We ran r2SCAN with HSE06's shift on amorphous Hf92Y8 oxynitride with 6% N (remark: a learned potential made the glass) and found that its calculated E_g (Tauc) is 4.53 eV and its refractive index at 633 nm is 2.154.
We ran r2SCAN+rVV10 on non-crystalline Sn0.57Zn0.43Ox (remark: a learned potential made the glass) and found that its ρ is 6.356 g/cm^3, its elastic modulus (E) is 123 GPa, its mean coordination of the cations is 5.27, its average bond length d_avg is 2.042 Å and its formation energy relative to the pure elements is -1.70 eV/atom.